Simulation summary

clean NiSi(010) surface (indexed in Pnma with b as the shortest axis), surface Ni atom (bonded to 5 Si, and to Zn of the adsorbate; 0.1 Å below the adsorbate-free surface's top heavy atom) beside intact adsorbed ZnEt2, surface concentration Γ = 0.44 nm⁻² by r2SCAN on r2SCAN+rVV10 geometries (remark: the thin slab distorts; the surface is metastable, as it has a lower form; at best metastable, as a reacted form is lower) → ground-state Bader charge of Ni -0.34 e, final-state Bader charge of Ni, including the core-hole charge 0.02 e
an extra Ni atom in amorphous MgAl2O4, charge +1, mean over cells' lowest sites by r2SCAN (remark: a learned potential made the glass) → net atomic charge of Ni from Bader analysis 0.66 e, total spin moment of the cell 1 μ_B
VN (vanadium mononitride) [P-6m2], Ni dopant on a vanadium site (Ni(V)) by r2SCAN → q_Bader(Ni) 0.57 e, local magnetic moment on Ni 0 μ_B, Ω_rel 0.1 Å^3, shortest Ni-N interatomic distance 2.06 Å, shortest Ni-V interatomic distance 2.50 Å
interstitial Ni atom in amorphous SiOC with 9% C and no H, total charge +1, sample mean over the set of cells by r2SCAN (remark: the glass is a bond-switching model) → Bader charge of Ni at the migration saddle point 0.76 e, transition-state total magnetic moment for migration 1 μ_B, nearest-neighbor distance of Ni at the transition state of migration 1.93 Å, strain energy of the glass at the transition state of migration 1.10 eV
interstitially incorporated Ni in amorphous Ga2O3, charge +3 e, most stable site in each amorphous cell, cell-averaged by r2SCAN (remark: a learned potential made the glass) → net atomic charge of Ni from Bader analysis 1.42 e, total spin moment of the cell 2 μ_B
α-cristobalite SiO2(101) slab with single (Q3) silanols at a coverage of 4.9 nm⁻², Ni atom (in C3NiO3; bonded to 3 C, and to O of the surface) of the adsorbed product of the step Ni(CO)4 → Ni(CO)3* + CO, surface concentration Γ = 0.61 nm⁻² by r2SCAN on r2SCAN+rVV10 geometries (remark: the product may have lower forms) → ground-state Bader charge of Ni 0.57 e, final-state Bader charge of Ni, including the core-hole charge 0.68 e, Bader electron gain ΔN of the adsorbate in response to core ionization (overestimates the transferred charge) 0.08
NbB2 [P6/mmm], Ni on Nb's site by r2SCAN → q_Bader(Ni) 0.29 e, local magnetic moment on Ni 0 μ_B, Ω_rel -1.2 Å^3, shortest Ni-B interatomic distance 2.07 Å
interstitially incorporated Ni in amorphous MgSiO3, total charge +1, sample mean over the set of cells by r2SCAN (remark: a learned potential made the glass) → Bader charge of Ni at the migration saddle point 0.70 e, transition-state total magnetic moment for migration 1 μ_B, nearest-neighbor distance of Ni at the transition state of migration 1.88 Å, strain energy of the glass at the transition state of migration 0.65 eV